| compound | symmetry | case | method | remark | result |
|---|---|---|---|---|---|
| gaseous MoCp2(NH2)2 | - | name: diamidobis(cyclopentadienyl)molybdenum | ωB97M-V//ωB97X-D3(BJ) | a ground state's spin is unsure | Mo 4d share of the extra electron's orbital in the relaxed anion 69 %; C 2p share of the extra electron's orbital in the relaxed anion 14 %; N 2p share of the extra electron's orbital in the relaxed anion 10 %; root-mean-square radius of the extra electron's orbital in the relaxed anion 1.8 Å |
| bare Si(001)-(2×1) surface, biaxial strain +3.0% | - | reaction P (adatom) + Si (top layer) → P (top layer) + Si (adatom) (an adatom's exchange into the top layer), 2.51 nm² cell | rev-vdW-DF2//r2SCAN+rVV10 | not checked against measurements; a bare dimer is flat rather than buckled in some state; a structure isn't fully relaxed; its electronic state is in doubt; on this stretched face a flat dimer may be lower | activation barrier 0.97 eV; reverse barrier 1.19 eV |
| amorphous InGaZnO4 (a-InGaZnO4) | - | Ga atom (bonded to 4 O; 3.50 Å from the defect) at interstitial H (charge -1; as a hydroxyl; nearest metals Zn at 2.3 Å, Zn at 2.5 Å, Ga at 2.6 Å, Zn at 2.6 Å and Ga at 2.7 Å) | r²SCAN | not checked against measurements; a learned potential made the glass; metals trap two of the electrons, and in HSE06 such forms are almost never as stable as charge +1; without the cell's charged background, about 0.2 eV higher per unit of positive charge; with the core hole its sign may differ | initial-state Ga 1s binding-energy shift (relative to its element's mean in the defect-free film) -0.24 eV; initial-state Ga 1s binding-energy shift (relative to the same atom without the defect) -0.28 eV |
| bare Ru(0001) | - | reaction AlEt3 → AlEt2* + Et* (AlEt3 = triethylaluminium) at a full inhibitor layer of (dimethylamino)trimethylsilane (bound by SiMe3(NMe2) → SiC5H14N* + ½ H2; 1.9 per nm²), 1.57 nm² cell, gas at 10 Pa | transition-state theory on r2SCAN+rVV10 | not checked against measurements; from a constrained structure, not a true saddle; the inhibitors move aside, over an unknown barrier; the product can fall back, so it assumes a further step that takes 1 s; the top may be a constrained point on the way into the layer; with estimated vibrations | log10 of the net rate per site in s⁻¹, ignoring competing reactions (150 °C) -1.7; log10 of the net rate per site in s⁻¹, ignoring competing reactions (250 °C) -1.9; log10 of the net rate per site in s⁻¹, ignoring competing reactions (350 °C) -3.7 |
| NiAl | #221 | Cl_i center | PBEsol + defect scattering theory | not checked against measurements | residual resistivity in the dilute limit 14.1 μΩ cm per at.% |
| amorphous In-Zn mixed oxide with a molar In-to-Zn ratio of 1:1 | - | O atom (of a hydroxyl; neighbours In at 2.16 Å (which has 6 O), In at 2.18 Å (5 O); H at 0.986 Å; 0.99 Å from the defect) at interstitial H (charge -1; as a hydroxyl; nearest metals In at 2.6 Å, In at 2.6 Å, Zn at 2.7 Å, In at 2.7 Å and In at 2.9 Å) | HSE06 on r2SCAN geometries | such values missed their lab check; a learned potential made the glass; it may ionize in a larger cell; metals trap two of the electrons, and in HSE06 such forms are almost never as stable as charge +1 | quadrupole coupling C_Q of ¹⁷O 7.23 MHz; field-gradient asymmetry η 0.42 |
| supported Rh_2 cluster on NH2- and NH-covered β-Si3N4(10-10) (4.5 and 4.5 per nm², respectively) | - | unreacted with the surface | rev-vdW-DF2 | the same calculation in r2SCAN+rVV10 missed its lab check; may include a change of the surface itself; an atom lies within the surface | energy of the heaped or upright form less the flat-lying form -0.37 eV |
| Ba2Nb5O9 | #123 | r2SCAN structure | HSE06 + Boltzmann transport with a constant mean free path | the same calculation in r2SCAN missed its lab check; so anisotropic that a polycrystal's value can lie far from the mean | ordinary weak-field Hall coefficient at 295 K (negative if electron-like) (field along a) -3.34 ×10⁻¹⁰ m³/C; ordinary weak-field Hall coefficient at 295 K (negative if electron-like) (field along c) -4.66 ×10⁻¹⁰ m³/C; ordinary weak-field Hall coefficient at 295 K (negative if electron-like) (averaged over directions) -3.78 ×10⁻¹⁰ m³/C |
| amorphous InGaZnO_x (In/Ga/Zn molar ratio 1/1/4) | - | Zn atom (bonded to 5 O; 3.36 Å from the defect) at interstitial H (charge -1; as H on metal; nearest metals Ga at 1.5 Å, Ga at 2.3 Å, Zn at 2.5 Å, Zn at 3.0 Å and Ga at 3.1 Å) | LAK on r2SCAN geometries | such values missed their lab check; a learned potential made the glass; usually not the lowest form at this charge | quadrupole coupling C_Q of ⁶⁷Zn -19.1 MHz |
| H2O adsorbed on fluorinated bixbyite In2O3(111), with 3.4 bridging F per nm² | - | coverage 0.56 per nm², intact | r2SCAN+rVV10 | - | deformation energy of the surface 0.16 eV; deformation energy of the adsorbate 0.05 eV; interaction energy of the deformed adsorbate and surface -1.44 eV; nonlocal dispersion term of the adsorption energy -0.12 eV; zero-point energy change on adsorption 0.11 eV; highest harmonic wavenumber of the adsorbate 3781 cm-1 |
| isolated neutral K–Sr atom pair | - | lowest electronic state found, relative to the separate atoms | scalar-relativistic PBE0 | not checked against measurements | interaction energy (0.6 Å apart) 769.1 eV; interaction energy (0.7 Å apart) 486.0 eV; interaction energy (0.8 Å apart) 319.6 eV; interaction energy (0.9 Å apart) 212.7 eV; interaction energy (1 Å apart) 142.9 eV; interaction energy (1.1 Å apart) 99.30 eV |
| *MoO2Br2 → *MoO2Br + *Br on Mo(110) predosed with zinc to 14.3 atoms nm⁻² | - | 1.12 nm² cell | harmonic transition-state theory on rev-vdW-DF2 | this method missed its lab check on clean surfaces' barriers; the barrier may be far too high, as the path may not begin at the reactant's lowest pose; DFT didn't follow the whole path; may be too fast, as any rise to the separated fragments isn't counted | log10 of the forward rate constant in s⁻¹ (200 °C) 7.5; log10 of the forward rate constant in s⁻¹ (300 °C) 8.4; log10 of the forward rate constant in s⁻¹ (400 °C) 9.1; log10 of the reaction probability per collision from the gas (300 °C) 0.0 |
| a-Si3N4 (4.3 NH2/nm², 4.3 NH/nm²) vs. a-SiO2 (4.1 OH/nm²) | - | initial uptake of HfCl4 after the inhibitor trimethoxy(propyl)silane (100 Pa; a layer with a one-molecule gap in each cell wherever it stays), precursor at 10 Pa | transition-state theory on r2SCAN+rVV10 (no better than guessing on published processes) | this method missed its lab check on sticking probabilities; first steps on ideal surfaces, not a film's selectivity; one patch of a glass that a learned potential made; the slab has a lower form; this approach missed its lab check on selectivity; uptake on Si3N4 may be too high | log10 of the uptake rate on Si3N4 over that on SiO2 (150 °C) 0.0; log10 of the uptake rate on Si3N4 over that on SiO2 (250 °C) 0.0; log10 of the uptake rate on Si3N4 over that on SiO2 (350 °C) 0.0 |
| C_O-F complex near the a-Al2O3/a-InGaZnO4 interface | - | 6.3 Å into the amorphous InGaZnO4 from interface 2 | HISS | one site in one model; includes a wider rearrangement of the stack; an unsure charge correction; not checked against measurements | binding energy (positive if bound) relative to a free F atom (charge +4 before and after) 5.50 eV; binding energy (positive if bound) relative to a free F atom (Fermi level at the VBM of amorphous InGaZnO4) 5.50 eV; binding energy (positive if bound) relative to a free F atom (Fermi level at mid-gap of amorphous InGaZnO4) 5.50 eV; binding energy (positive if bound) relative to a free F atom (Fermi level at the CBM of amorphous InGaZnO4) 7.11 eV |
| BF(OH)⁺ + OH⁻ channel in the electron-impact ion-pair dissociation of gas-phase BF(OH)2 | - | - | ωB97M-V//ωB97X-D3(BJ) | not checked against measurements | thermochemical threshold energy at 0 K 12.16 eV |
| amorphous In-Zn mixed oxide with a molar In-to-Zn ratio of 1:3 | - | O atom (neighbours In at 2.04 Å (which has 4 O), Zn at 2.13 Å (5 O), Zn at 2.14 Å (5 O), Zn at 2.15 Å (4 O); 2.78 Å from the defect) at an O vacancy holding one H (charge +1; as H on metal; the missing O was bonded to 1 In and 3 Zn; nearest metals In at 1.9 Å, Zn at 2.0 Å, Zn at 2.0 Å, Zn at 2.3 Å and Zn at 3.4 Å) | LAK ΔSCF on r2SCAN geometries | not checked against measurements; a learned potential made the glass; includes a lasting rearrangement of the glass; without the cell's charged background, about 0.2 eV higher per unit of positive charge | core-level O 1s binding-energy shift (relative to its element's mean in the defect-free film) 0.14 eV |